Simulation summary

## RhIr3La2Si4 (C222), Al incorporated on the Si sublattice (AlSi) (next to 4 Ir and 1 Si), 1 in 12
PET-MAD-S 1.6 (machine-learned potential) results
substitution energy: 0.33 eV

## chalcopyrite zinc silicon phosphide (I-42d), Sb incorporated on the Si sublattice (SbSi), 1 in 8
DFT-r2SCAN results
substitution energy: 2.40 eV

## beta-MoGe2 (I4/mmm), Fe substituting for Ge, 1 in 18
DFT-PBEsol results
substitution energy: 1.54 eV

## nickel aluminate spinel, Ge incorporated on the Al sublattice (GeAl), 1 in 16
DFT-r2SCAN results
remark: doubtful: the cells may be in different spin or electronic states, so their differences needn't come from the stated change
substitution energy: 1.51 eV

## In3Al3As4Sb2 (P2), Zn substituting for In (next to 2 As and 2 Sb), 1 in 6
WC results
remark: doubtful: it includes the strain energy of another functional's geometry
substitution energy: 0.56 eV

## 1T-titanium diselenide (P-3m1), Sn incorporated on the Se sublattice (SnSe), 1 in 18
PET-MAD-S 1.6 (machine-learned potential) results
remark: doubtful: it includes the strain energy of another functional's geometry
substitution energy: 2.57 eV

## InGa5S6 (P3m1), Pb substituting for In, 1 in 4
HSE06+D3(BJ) results
remark: doubtful: it includes the strain energy of another functional's geometry
substitution energy: 2.19 eV

## GaNi2Si (P4/mmm), Pd incorporated on the Ni sublattice (PdNi), 1 in 16
DFT-HSE06 results
substitution energy: 0.11 eV

## Ag5Pt7 (P2/m), Pd incorporated on the Ag sublattice (PdAg) (next to 5 Ag and 7 Pt), 1 in 10
DFT-PBEsol results
substitution energy: -0.21 eV

## TaNb3AsP3 (Cm), Ge substituting for P (site 5 of 6), 1 in 12
DFT-HSE06 results
remark: doubtful: it includes the strain energy of another functional's geometry
substitution energy: 1.95 eV

## aluminum tetraoxycarbide (Al4CO4) (Cmc21), Se incorporated on the C sublattice (SeC), 1 in 6
OFR2 results
remark: doubtful: it includes the strain energy of another functional's geometry
substitution energy: 3.73 eV

## Zr5Pb3Se (P63/mcm), S substituting for Se, 1 in 4
DFT-HSE06 results
substitution energy: -0.76 eV

## TiV2MoN4 (P3m1), W substituting for Mo, 1 in 4
DFT-r2SCAN results
substitution energy: 0.12 eV

## In4BiTe2 (I41/amd), Sn substituting for Bi, 1 in 4
r²SCAN+SOC results
remark: doubtful: it includes the strain energy of another functional's geometry
substitution energy: 0.20 eV

## Ge3Zr2TiO9 (P3), Sn substituting for Ge (site 2 of 3), 1 in 9
PET-OMat-S (machine-learned potential) results
substitution energy: -0.36 eV

## InSc2MgN (P4/mmm), O incorporated on the N sublattice (ON), 1 in 8
SevenNet-l3i5 (machine-learned potential) results
substitution energy: -2.30 eV

## gallium tantalate (GaTaO4) (Cmmm), F incorporated on the O sublattice (FO) (next to 1 Ga and 2 Ta), 1 in 16
DFT-HSE06 results
substitution energy: 0.29 eV

## BiY2O2 (I4/mmm), Hf incorporated on the Bi sublattice (HfBi), 1 in 5
vdW-DF results
remark: doubtful: it includes the strain energy of another functional's geometry
substitution energy: 2.74 eV

## Au6GeBi2 (P-3), Mn incorporated on the Bi sublattice (MnBi), 1 in 6
BLYP results
remark: doubtful: it includes the strain energy of another functional's geometry
substitution energy: 0.00 eV

## Al2In5PAs6 (Imm2), Sn incorporated on the In sublattice (SnIn) (site 2 of 5), 1 in 10
vdW-DF3-opt1 results
remark: doubtful: it includes the strain energy of another functional's geometry
substitution energy: 0.95 eV

## Cu3Sn (P63/mmc), Au substituting for Sn, 1 in 6
SevenNet-0 (machine-learned potential) results
substitution energy: 0.13 eV

## ZnHgMgTe3 (Cm), Bi incorporated on the Hg sublattice (BiHg), 1 in 6
r²SCAN+SOC results
remark: doubtful: it includes the strain energy of another functional's geometry
substitution energy: 1.60 eV

## RbSb2Se4 (P-1), S substituting for Se (site 3 of 4), 1 in 24
r²SCAN+D3(BJ)-ATM results
substitution energy: -0.19 eV

## PbIn2ThTe4 (P2/m), Tl incorporated on the In sublattice (TlIn) (site 1 of 2), 1 in 8
DFT-PBEsol results
substitution energy: -0.34 eV

## gallium(III) sulfide (Ga2S3), Zn incorporated on the Ga sublattice (ZnGa) (6-fold site) in a sheet, 1 in 16
DFT-PBEsol results
substitution energy: 1.29 eV

## Pt2S3 (C2/m), B substituting for S (site 3 of 3), 1 in 18
HSE06+D3(BJ) results
substitution energy: 1.25 eV

## stannite-type ZnCu2SiTe4, Ti incorporated on the Zn sublattice (TiZn), 1 in 5
DFT-PBEsol results
remark: doubtful
substitution energy: 0.58 eV

## high-pressure clinoenstatite (magnesium metasilicate), In incorporated on the Mg sublattice (InMg) (site 1 of 2), 1 in 12
DFT-PBEsol results
substitution energy: 5.56 eV

## fergusonite lutetium niobate, La incorporated on the Lu sublattice (LaLu), 1 in 4
MACE-MPA-0+D3(BJ) (machine-learned potential) results
substitution energy: 0.60 eV

## cubic perovskite BaNbO3 (Pm-3m), Zn substituting for Nb, 1 in 8
r²SCAN-L results
remark: doubtful: it includes the strain energy of another functional's geometry
substitution energy: 1.88 eV

## ScYO2 (R-3m), vanadium incorporated on the Sc sublattice, 1 in 7
TM results
remark: doubtful: it includes the strain energy of another functional's geometry
substitution energy: 2.37 eV

## BiAgCa (Cmc21), Mg incorporated on the Ag sublattice (MgAg), 1 in 8
DFT-HSE06 results
remark: doubtful: it includes the strain energy of another functional's geometry
substitution energy: 0.52 eV